First-principles data

r2SCAN meta-GGA run on cesium vanadium oxide Cs2V5O13 in I4mm, neutral v_O defect (site 3 of 4), periodic cell with 40 atoms finished: calculated widest gap near the Fermi level = 1.736 eV, calculated gap between filled and empty levels = 0.412 eV